{"compound": "anion dissociation (SiFClI⁻ → SiClI + F⁻, gas phase)", "method": "ωB97M-V//ωB97X-D3(BJ)", "remark": "not checked against measurements", "dissociation energy at 0 K [eV]": 4.31}
{"compound": "amorphous Al2O3 with 7.2 OH groups/nm²", "system": "O atom (bonded to W) of intact adsorbed WOCl4, surface coverage 0.90 nm⁻²", "method": "r²SCAN ΔSCF on r²SCAN+rVV10 geometries", "remark": "its lab check passed, but had no case like this; one small patch, and a learned potential made the glass; the surface is metastable, as it has a lower form; a bond of the surface opens; less sure, as electrons probably drifted into a level that the hole pulls down", "core-level O 1s binding energy (from the vacuum level of the adsorbate-free surface, calibrated to one measured line) [eV]": 536.58, "core-level O 1s binding-energy shift (relative to the substrate's own line) [eV]": 0.55, "final-state (screening) part of the O 1s shift (relative to the substrate's own line) [eV]": -1.21}
{"compound": "amorphous InGaZnO4 of low density (5.24 g/cm³)", "system": "Zn atom (bonded to 4 O; 2.44 Å from the defect) at interstitial H (charge -1; as H on metal; nearest metals Ga at 1.6 Å, Zn at 2.4 Å, Zn at 2.4 Å, Zn at 2.8 Å and In at 3.0 Å)", "method": "r2SCAN meta-GGA", "remark": "not checked against measurements; a learned potential made the glass; usually not the lowest form at this charge; without the cell's charged background, about 0.2 eV higher per unit of positive charge; with the core hole its sign may differ", "initial-state Zn 1s binding-energy shift (relative to its element's mean in the defect-free film) [eV]": -0.21, "initial-state Zn 1s binding-energy shift (relative to the same atom without the defect) [eV]": -0.07}
{"compound": "AlFI adsorbate on Al3Ta(110), Al-terminated", "method": "optB88-vdW//rev-vdW-DF2", "remark": "the same calculation in rev-vdW-DF2 missed its lab check", "formation energy (against Al(s), HF(g), HI(g) and H2(g)) [eV]": -3.64}
{"compound": "β-Ga2O3:Cl (C2/m) with [Cl] = 3.2×10²¹ cm⁻³ (5.56% of the O sites)", "system": "periodic array of neutral dopants, site beside 3 Ga (1 of them tetrahedral), at the undoped r2SCAN lattice, no spin-orbit coupling", "method": "TASK on r²SCAN geometries", "remark": "the same calculation in HSE06 missed its lab check", "Fermi level above the valence band edge [eV]": 5.647, "rise of the absorption edge [eV]": 1.594, "optical effective mass of the electrons [m_e]": 0.647, "unscreened plasma energy [eV]": 2.60}
{"compound": "atomic Al on Mo(111)", "method": "rev-vdW-DF2", "remark": "this method missed its lab check", "formation energy (against Al(s)) [eV]": -1.38}
{"compound": "Rh", "space_group": "Fm-3m", "system": "free-standing 0.67 nm thick (110) film, 5 atomic layers, with 9.8 O atoms/nm² adsorbed in an ordered layer on the top face", "method": "RPBE on rescaled r²SCAN geometries", "remark": "not checked against measurements", "adsorption energy per O atom (against ½ O2, negative if bound, without zero-point energy) [eV]": -1.22}
{"compound": "gas-phase dissociative ionization e⁻ + GaBr3(OMe2) → GaBr3⁺ + Me2O + 2 e⁻", "method": "PBE0-D3(BJ)//ωB97X-D3(BJ)", "remark": "not checked against measurements", "thermochemical threshold energy at 0 K [eV]": 11.13}